First-principles data

crystal & space group & case & method & remark & result \\
\hline
ζ-Nb2O5 & - & In-on-Nb substitution & DD-RSH-CAM & - & zero-phonon energy for electron capture at a centre of charge -1 2.85 eV; structural relaxation energy after a defect of charge -1 captures an electron 1.81 eV; mean energy of the phonons coupled to electron capture by a center of charge -1 50 meV; lower bound on the HR factor for electron capture at charge -1 35.8; classical CC-diagram barrier to nonradiative electron trapping by a defect of charge -1 0.15 eV; PL peak position for radiative electron capture by the -1 charge state 1.04 eV \\
monoclinic HfO2 & P21/c & interstitial Ti, net spin 1 μB at charge +3 and 0 μB at charge +2 & HISS + one-dimensional multiphonon theory with HSE06 coupling & the spin is unsure; a lower electronic state was found; other routes probably dominate; depends on where the coupling is taken; such values missed their lab check badly, and real capture can be far faster & direct multiphonon electron capture cross-section at 300 K, charge state +3 1.8e-19 cm² \\
non-crystalline In–Ga–Zn oxide with [In]:[Ga]:[Zn] = 2:2:1 & - & Ga atom (neighbours O at 1.80, 1.83, 1.87 and 1.93 Å; nearest metal Ga at 3.05 Å; 2.4 Å from the defect) at interstitial H (charge +1; as a hydroxyl; nearest metals Ga at 2.4 Å, Zn at 2.6 Å, In at 2.7 Å, Ga at 2.8 Å and In at 2.9 Å) & LAK ΔSCF on r²SCAN geometries & not checked against measurements; a learned potential made the glass; without the cell's charged background, about 0.2 eV higher per unit of positive charge & Ga 2p core-level shift (CLS) from the mean Ga binding energy in the pristine film 0.33 eV \\
Au5Sn & R32, rhombohedral & at the r2SCAN equilibrium geometry & r2SCAN & - & areal ballistic conductance for transport normal to the (0001) plane 0.482 ×10¹⁵ S/m²; areal ballistic conductance for transport normal to the (10-10) plane 0.653 ×10¹⁵ S/m²; areal ballistic conductance for transport normal to the (11-20) plane 0.647 ×10¹⁵ S/m²; areal ballistic conductance for transport normal to the (10-11) plane 0.629 ×10¹⁵ S/m² \\
amorphous Al2O3 & - & reaction Al-O + CH3OH → Al-OCH3 + H-O of one molecule with one Al-O bond, at one 1.81 Å bond picked as typical, with the attacked Al bonded to 4 O, and the leaving O to 4 Al at angles of 105°, 106° and 109° to the bond & rev-vdW-DF2 on r²SCAN+rVV10 geometries & not checked against measurements; a learned potential made the glass; other bonds change too; the search is unsure in glasses with a metal; includes a lasting rearrangement of the glass & encounter complex energy relative to the infinitely separated molecule and glass 3.68 eV \\
gaseous Co(C2H4)2 & - & name: bis(ethylene)cobalt & ωB97M-V//ωB97X-D3(BJ) & - & C 2p character of the excess-electron orbital in the relaxed anion 74 %; Co 4s character of the excess-electron orbital in the relaxed anion 7 %; Co 3d character of the excess-electron orbital in the relaxed anion 4 %; excess-electron orbital weight outside the occupied free-atom shells (relaxed anion) 9 %; excess-electron orbital RMS radius (optimised anion) 2.2 Å \\
clean molybdenum (110) surface & - & MoCl5 adsorbed on a full inhibitor layer of ethanol (bound by EtOH → C2H5O* + ½ H2; 5.9 per nm²), 10 Pa gas pressure, 1.54 nm² cell & transition-state theory on rev-vdW-DF2//r²SCAN+rVV10 & not checked against measurements; the adsorbed precursor is ionized, so this holds only at about one per cell; with estimated vibrations & common logarithm of the fraction of sites occupied by the intact molecule at equilibrium at 400 °C, disregarding reactions 0.0 \\
HF(a) → F(a) + H(a) dissociation step on the Rh(211) facet & - & - & RPBE//rev-vdW-DF2 & not checked against measurements & ΔEr (each adsorbed species calculated separately) -0.52 eV \\
cobalt at a Σ7 (321)[-111] symmetrical tilt grain boundary in body-centered cubic tungsten & - & dopant on W site, 2.66 dopant atoms/nm² & r2SCAN & - & nearest-neighbour Co–W spacing (minimum) 2.46 Å; net Bader charge of the Co solute atom -0.45 e; expansion normal to the boundary relative to the clean boundary -0.18 Å \\
4H-SiC & - & Cr-on-C substitution, Wyckoff 2a site with 4 Si neighbours, mean distance 1.89 Å, chemical potentials set to the elemental phases & HSE06 & a hybrid suits this metal reservoir poorly; not checked against measurements & energy of defect formation with the Fermi level at the gap centre 6.37 eV; preferred defect charge q with the electron chemical potential at mid-gap 1 e; E_form at the VBM (q = +3) 3.87 eV; E_form at the VBM (q = +2) 4.13 eV; E_form at the VBM (q = +1) 4.80 eV; E_form at the VBM (q = 0) 6.97 eV \\
gas-phase reaction LaEt3 + NH3 → LaEt2(NH2) + C2H6 & - & - & PBE0-D3(BJ) & - & absolute value of the TS imaginary frequency 1296 1/cm; dTS(N-H), breaking bond 1.297 Å; dTS(La-C), breaking bond 2.670 Å; interatomic distance between carbon and hydrogen in the transition state, for the bond that forms 1.484 Å; interatomic distance between lanthanum and nitrogen in the transition state, for the bond that forms 2.476 Å \\
a-SiO2 terminated by OH at an areal density of 4.1 nm⁻² & - & band of the antisymmetric C-H stretch of CH3 bonded to C (2 modes per cell) at the reacting site after the step O-H* + Si(nPr)(OMe)3 → O-Si(nPr)(OMe)2* + MeOH, cell covering 1.5 square nanometres & r²SCAN+rVV10 & not checked against measurements; one small patch, and a learned potential made the glass; the product may have lower forms & surface-normal component of the infrared intensity per cell 16 km/mol \\
non-crystalline In–Ga–Zn oxide with [In]:[Ga]:[Zn] = 5:1:3 & - & O atom (bonded to 2 In and 2 Zn; 2.91 Å from the defect) at an O vacancy holding one H (charge +1; as H on metal; the missing O was bonded to 3 In and 1 Zn; nearest metals In at 2.0 Å, In at 2.4 Å, In at 2.5 Å, Zn at 2.9 Å and In at 3.4 Å) & LAK on r²SCAN geometries & such values missed their lab check; a learned potential made the glass; the structure isn't a minimum in HSE06 & ¹⁷O C_Q 2.49 MHz \\
aqueous Si–Br bond breaking by H2O with HF as promoter in Si(SiH3)3–Br (cluster model for Si following halogen-based etching) & - & explicit solvation by 3 further H2O, 1 mol dm⁻³ etchant, by an associative mechanism & ωB97M-V/C-PCM//B3LYP-D4 & this method missed its lab check; rough, as its top isn't a saddle & Gibbs energy of activation at 25 °C taken as the largest increase from the reactants or any preceding minimum on or off the reaction path 45.6 kJ/mol; log10 of the Eyring rate constant per bond (s⁻¹) at 25 °C and 1 M etchant 4.8 \\
gas-phase electron-impact dissociative ionization SiF3(NiPr2) + e⁻ → NiPr2⁺ (rearranged) + SiF3 + 2e⁻ & - & - & r²SCAN-D4//ωB97X-D3(BJ) & not checked against measurements & minimum energy thermochemically required for the reaction at 0 K 9.42 eV \\
wurtzite GaN & - & F-on-N substitution complexed with a F-on-N substitution, charge 0, atom: F with 2 Ga at 1.91 to 2.05 Å and 1 F at 2.46 Å, part of the defect & HSE06 ΔSCF on r²SCAN geometries & such values missed their lab check, which had only other elements & ΔEB(F 1s) relative to F_N (q = +2) -2.35 eV \\